r2SCAN with semicore states gives an O atom (bonded to 2 In and 1 Ga at 1.84 to 2.10 Å) in reduced-density amorphous InGaZnO4 (ρ = 5.24 g cm⁻³) (defect-free quenched configuration #6) (remark: such values missed their lab check; a learned potential made the glass) a ¹⁷O QCC (C_Q) of 5.38 MHz.